DFT results

At the PBE+D3(BJ) level, HfPtSe$_4$ [P2/m] ((100) biaxial strain, ε = +1%) shows a ΔE vs. the undeformed cell of 1.563 meV atom⁻¹ and a mean biaxial stress (tension positive) of 1.141 GPa. At the DFT-PBEsol level, CsRbSnF$_6$ [P3m1] ((10$\bar{1}$0) biaxial strain, ε = +2%) shows a ΔE vs. the undeformed cell of 0.887 meV atom⁻¹ and a mean biaxial stress (tension positive) of 0.683 GPa. According to PET-OMat-S (machine-learned potential), RuPdGe [P4/nmm] ((001) biaxial strain, ε = -1.5%) has a ΔE vs. the undeformed cell of 2.715 meV atom⁻¹ and a mean biaxial stress (tension positive) of -1.871 GPa. At the Stillinger-Weber (force field) level, wurtzite GaN [P63mc] (-1.5% biaxial strain in the (0001) plane) shows a ΔE vs. the undeformed cell of 6.690 meV atom⁻¹ and a mean biaxial stress (tension positive) of -6.317 GPa.